## CdZn25OS25 (R3)
r²SCAN results
mass density: 4.22 g/cm3
ΔE vs. competing phases: 12 meV/atom
cohesive energy per atom: 3.19 eV per atom

## Sc (scandium) (Fm-3m)
PBE results
mass density: 3.03 g/cm3
cohesive energy per atom: 4.07 eV per atom
electronic DOS g(EF): 2.02 per eV per atom
expt.: Sc (P63/mmc): density = 3 g/cm³ (298 K), cohesive energy = 4.03 eV per atom (0 K, sublimation energy)

## ThTi2O6 (thorium titanate) (C2/m)
r²SCAN results
mass density: 6.07 g/cm3
ΔE vs. competing phases: 0 meV/atom
cohesive energy per atom: 7.21 eV per atom
expt.: density = 6.08 g/cm³ (β, brannerite, single crystal, from lattice constants, X-ray)

## Be4B6O12Te (I-43m)
r²SCAN results
mass density: 3.59 g/cm3
cohesive energy per atom: 6.39 eV per atom

## CsHf3Sb2 (P4/mmm)
r²SCAN+rVV10 results
mass density: 9.15 g/cm3
cohesive energy per atom: 4.95 eV per atom
electronic DOS g(EF): 0.51 per eV per atom

## K4FeCrO8 (P2_1/m)
r²SCAN results
mass density: 2.84 g/cm3
ΔE vs. competing phases: 0 meV/atom
cohesive energy per atom: 4.30 eV per atom

## InOF (indium oxide fluoride) (R-3m)
r²SCAN+rVV10 results
mass density: 7.09 g/cm3
cohesive energy per atom: 4.42 eV per atom
expt.: InOF (Fddd): density = 6.6 g/cm³

## PrIrGe2 (Immm)
r²SCAN results
mass density: 9.88 g/cm3
ΔE vs. competing phases: -16 meV/atom
electronic DOS g(EF): 0.36 per eV per atom

## B2 AuZn
r²SCAN results
mass density: 13.96 g/cm3
ΔE vs. competing phases: 10 meV/atom
cohesive energy per atom: 2.67 eV per atom
electronic DOS g(EF): 0.23 per eV per atom

## SrCl2·2H2O (C2/c)
r²SCAN+rVV10 results
mass density: 2.75 g/cm3
ΔE vs. competing phases: -10 meV/atom
cohesive energy per atom: 3.90 eV per atom
expt.: density = 2.6715 g/cm³ (298 K)

## LaRhGe (P4/nmm)
r²SCAN results
mass density: 7.90 g/cm3
cohesive energy per atom: 5.35 eV per atom
electronic DOS g(EF): 0.519 per eV per atom

## CaYOF3 (P4/nmm)
r²SCAN+rVV10 results
mass density: 4.23 g/cm3
ΔE vs. competing phases: 10 meV/atom
cohesive energy per atom: 6.28 eV per atom